Within ωB97M-V//ωB97X-D3(BJ), gaseous Se(NHMe)(NEtMe) (name: (ethylmethylamido)(methylamido)selenium) (remark: the ion is at best metastable) is found to have a Se 4p character of the added electron's orbital in the dissociated anion of 76 %, a N 2p character of the added electron's orbital in the dissociated anion of 16 % and an RMS orbital radius r_rms of the additional electron in the fragmented negative ion of 1.8 angstrom.